Simulation summary

1. Si(100)-(2×1):Cl with Cl–Si–Si–Cl dimers, surface Si atom (bonded to 2 Si, and to N of the adsorbate; 3.4 Å below the adsorbate-free surface's top heavy atom) beside reacted NF3 (split into N (on Si) and 3 × F (on Si)), adsorption density 0.85 nm⁻²: r²SCAN ΔSCF on r²SCAN+rVV10 geometries (remark: other products may be lower) Si 2p3/2 XPS binding energy referred to the vacuum level of the surface before adsorption and calibrated to a single measured peak 105.46 eV, Si 2p3/2 BE shift from the substrate signal 0.53 eV, initial-state term of ΔE_B(Si 2p3/2) relative to the substrate line 0.22 eV, Si 2p3/2 final-state shift vs. the substrate line 0.31 eV
2. gas-phase reaction VCl3(NMe2) → VCl3 + NMe2: a collision-limit estimate on ωB97M(2)//PBE0-D3(BJ) (remark: not checked against measurements) log10 of the upper-bound first-order rate constant (s⁻¹) in the high-pressure limit at 200 °C -13.6, log10 of the upper-bound first-order rate constant (s⁻¹) in the high-pressure limit at 300 °C -7.9, log10 of the upper-bound first-order rate constant (s⁻¹) in the high-pressure limit at 400 °C -3.9
3. short-circuited Pt(001)/KNbO3(001)/Pt(001) capacitor with a tetragonal P4mm film, 17 cation planes thick, ending in NbO2, fcc Pt strained to fit the film, abrupt single-domain model: PBEsol on r²SCAN+rVV10 geometries (remark: the same calculation in r2SCAN+rVV10 missed its lab check; sensitive to the k-mesh; carriers spilled into the film in r2SCAN+rVV10, so barriers and fields reflect a pinned band edge, not the interface; includes any change in the interface's bonding) electron barrier with polarization pointing away from the electrode minus that with it pointing toward the electrode 0.47 eV
4. amorphous Al2O3 film on a β-Ga2O3(-201) substrate, O atom (bonded to 3 Al at 1.77 to 1.93 Å; 3.1 Å from the defect's centre; 3.2 Å into the amorphous Al2O3 from the interface) at an O vacancy with added F (charge +1; 0.9 Å into the amorphous Al2O3 from the interface) in a stack: r²SCAN ΔSCF on HSE06 geometries (remark: atoms' shifts narrowly missed their lab check; one small model of the interface; the glass has partly ordered; includes this model's interface dipole) core-level O 1s binding-energy shift (relative to the mean line inside the β-Ga2O3 without the defect) 0.58 eV
5. amorphous Ga-Zn-O with Ga:Zn = 2:1, O atom (bonded to 2 Ga and 1 Zn at 1.86 to 1.98 Å), pristine structure from quench run 1: LAK on r²SCAN geometries (remark: such values missed their lab check; a learned potential made the glass) C_Q (e²qQ/h) of ¹⁷O 3.43 MHz
6. aqueous [Hf(C3H4O3)(OH)2(H2O)3], pentagonal bipyramidal, singlet, ligand bound by 1 alcohol O and 1 carboxyl O; ligand, in any protonation state: L-lactate: ωB97M-V/SMD//B3LYP-D4 with no outer waters IAO charge on Hf 1.69 e, intrinsic atomic orbital charge on the L-lactate ligand -1.23 e, IAO group charge averaged over the water ligands 0.18 e, average IAO charge per hydroxide ligand -0.50 e, IAO charge on the most positive H 0.439 e
7. gas-phase reaction Ru(C2H5)Cp(CO) + SiH3NHSiH3 → RuH(N(SiH3)2)(C2H5)Cp(CO), second reactant: a molecular model of an imide bridge; surface modeled: silicon nitride: ωB97M-V//ωB97X-D3(BJ) (remark: not checked against measurements; a species has a lower, rearranged form) Δ_rH(298 K) 42.6 kJ/mol, ΔG_rxn (100 °C, 1 bar) 119.3 kJ/mol, ΔG_rxn (200 °C, 1 bar) 139.5 kJ/mol, ΔG_rxn (300 °C, 1 bar) 159.5 kJ/mol, ΔG_rxn (400 °C, 1 bar) 179.2 kJ/mol
8. cubic strontium titanate (space group Pm-3m), Y_{Ti}: r²SCAN with HSE06 band edges + a polaron self-interaction correction (remark: such peaks were too low in GaN; this method missed its lab check on levels) PL band maximum ħω_max for radiative capture of a CBM electron in charge state 0 1.76 eV
9. 6-cation-layer unsupported (001) slab of anatase TiO2 (space group I41/amd), bare slab, in-plane cell relaxed, areas from the unrelaxed cell: HSE06 on r²SCAN+rVV10 geometries (remark: not checked against measurements; these methods wrongly put other TiO2 phases below rutile) E − E_bulk(rutile, P42/mnm) 165.6 meV per cation, total energy of the uncleaved crystal relative to that of bulk rutile (space group P42/mnm) -91.7 meV per cation
10. W-substitutional Zr in freestanding ML 2H-WSe2: r²SCAN+rVV10 (remark: such values missed their lab check) ε(-2/-1) − E_v 1.42 eV, E_c − ε(-2/-1) 0.28 eV, ε(-1/-2) − E_vac -3.92 eV
11. SiCl3* -> SiCl2* + Cl* on PtSi(011) with Si termination, in the b < a < c setting: rev-vdW-DF2 r(Si···Cl) of the scissile bond in the transition structure 2.69 angstrom, TS imaginary mode frequency with a frozen slab (absolute value) 86 cm^-1, net charge on the adsorbate at the saddle point (Bader partitioning) -0.29 e, zero-point vibrational energy correction to the forward reaction barrier -0.03 eV
12. non-crystalline In–Ga–Zn oxide with [In]:[Ga]:[Zn] = 1:3:6, In atom (bonded to 5 O; 3.66 Å from the defect) at an O vacancy (charge 0; the missing O was bonded to 1 Ga and 2 Zn; nearest metals Zn at 1.6 Å, Ga at 1.6 Å, Zn at 2.2 Å, Zn at 2.6 Å and Ga at 3.3 Å): r2SCAN (remark: not checked against measurements; a learned potential made the glass; with the core hole its sign may differ) In 1s binding energy shift in the initial-state approximation, relative to the In mean in the pristine film 0.13 eV, initial-state In 1s core-level shift (CLS) from the same atom's binding energy in the pristine structure -0.09 eV